Simulation summary

| Compound | Space group | Theory | Density of states within about 0.2 eV of the Fermi level [states/eV per atom] |
|---|---|---|---|
| Ru<sub>4</sub>Pt<sub>3</sub> | Imm2 | vdW-DF-cx | 1.073 |